DFT results

At the transition-state theory on r2SCAN+rVV10 (no better than guessing on published processes) level, the initial uptake of pentakis(dimethylamido)tantalum after the inhibitor (dimethylamino)trimethylsilane (100 Pa; a full layer wherever it stays) on Cu(111) (bare) versus SiOCH, represented by methylated amorphous SiO$_2$ with 2.8 Si–CH$_3$ and 1.4 OH per nm² (precursor at 10 Pa) (remark: this method missed its lab check on sticking probabilities; first steps on ideal surfaces, not a film's selectivity; one patch of a glass that a learned potential made; the slab may have a lower form; this approach missed its lab check on selectivity; uptake on Cu(111) may be too high) shows a log10 of the uptake rate on Cu(111) over that on SiOCH (150 °C) of 8.2, a log10 of the uptake rate on Cu(111) over that on SiOCH (250 °C) of 7.8 and a log10 of the uptake rate on Cu(111) over that on SiOCH (350 °C) of 7.3.